Calculated properties

Formula, Space group, System, Functional, Remark, Result
SiGe4C, P3m1, at 3 GPa, DFT-PBEsol, -, frequency of the lowest Γ-point optical mode (negative values denote imaginary frequencies) 58.90 cm⁻¹
ZnLiVO4, Cmcm, at 5 GPa, DFT-r2SCAN, -, frequency of the lowest Γ-point optical mode (negative values denote imaginary frequencies) 107.3 cm⁻¹; average ε_∞ 4.108; long-wavelength index of refraction (isotropic average) 2.027
η-AuSn4, Ccce, -, WC, -, frequency of the lowest Γ-point optical mode (negative values denote imaginary frequencies) 32.75 cm⁻¹
Na2Al2SSe3, C2, on the lattice of Ag2Al2SSe3, DFT-PBEsol, -, frequency of the lowest Γ-point optical mode (negative values denote imaginary frequencies) 11.57 cm⁻¹; average ε_∞ 4.689; long-wavelength index of refraction (isotropic average) 2.165
TiZn, P4/nmm, -, HISS, -, frequency of the lowest Γ-point optical mode (negative values denote imaginary frequencies) 159.1 cm⁻¹
Ba2LuFeO6, Fm-3m, -, SevenNet-0 (machine-learned potential), not the ground state, frequency of the lowest Γ-point optical mode (negative values denote imaginary frequencies) 106.9 cm⁻¹
LiSrCuF6, P312, "+2.25% uniaxial strain along [1-100], other dimensions held", SevenNet-0 (machine-learned potential), -, frequency of the lowest Γ-point optical mode (negative values denote imaginary frequencies) 85.36 cm⁻¹
Mg2Hg3Zn3Se8, P3m1, -, DFT-PBEsol, -, frequency of the lowest Γ-point optical mode (negative values denote imaginary frequencies) 15.01 cm⁻¹; in-plane (⊥ c) lattice thermal conductivity at room temperature 1.839 W m⁻¹ K⁻¹
chalcopyrite MgSiAs2, -, "+3% biaxial strain in the (001) plane, other dimensions held", DFT-HSE06, -, frequency of the lowest Γ-point optical mode (negative values denote imaginary frequencies) 91.37 cm⁻¹
Na2HfSeO6, R-3, -, DFT-r2SCAN, -, frequency of the lowest Γ-point optical mode (negative values denote imaginary frequencies) 78.87 cm⁻¹
ZrTiNi2Cu2In2, P-4m2, on the lattice of ZrTiPd2Cu2In2, DFT-r2SCAN, -, frequency of the lowest Γ-point optical mode (negative values denote imaginary frequencies) 26.67 cm⁻¹
KCd2GaSe4, I-4, -, PET-OMat-S (machine-learned potential), -, frequency of the lowest Γ-point optical mode (negative values denote imaginary frequencies) 29.47 cm⁻¹